Computed values

r2SCAN, from the optical spectrum gives Hf16N15 (Im-3m) a plasma energy of the free electrons of 4.84 eV.

DFT (r2SCAN) predicts that perovskite-type RbNbO3 (Amm2) has a bulk modulus of 94 GPa.